SOCl2 adsorbed on the α-cristobalite SiO2 (101) surface (4.9 single silanols nm⁻²), coverage 0.61 per nm², intact
functional: r2SCAN+rVV10
remark: this method missed its lab check
adsorption energy (negative if bound): -0.53 eV